Computed values

AgPdAu2In in P3m1
functional: DFT-PBEsol
calculated VBM–CBM gap: 0.00 eV

Sr2HfTiSe6 in P4mm, at 0.5 GPa
functional: hybrid DFT (HSE06)
calculated VBM–CBM gap: 0.00 eV

Si2C3 in C2/m, No. 12
functional: DFT (r2SCAN)
calculated VBM–CBM gap: 1.26 eV

C14H10 in P21, at 4 GPa
functional: vdW-DF3-opt1
calculated VBM–CBM gap: 2.45 eV

Sc3IrZn2 in I4/mmm, No. 139, +2% (001) biaxial strain
functional: vdW-DF-cx
calculated VBM–CBM gap: 0.00 eV

Ge3AsO4F3 in R3, No. 146
functional: optPBE-vdW
calculated VBM–CBM gap: 3.72 eV

Cu5Zn2Al in I4/mmm, No. 139
functional: DFT (r2SCAN)
calculated VBM–CBM gap: 0.00 eV

TeO2Br2 in P4/mmm
functional: mBEEF
calculated VBM–CBM gap: 0.00 eV